Mo1 Si4 W1 in P2, #3, (001) plane strained biaxially by +1.5%; hybrid DFT (HSE06) (remark: doubtful: it includes the strain energy of another functional's geometry); ΔE vs. the undeformed cell: 5.765 meV/atom
C1 Nb2 Si1 in R-3m, #166; DFT-PBE; cell volume per atom: 14.3 Å³ per atom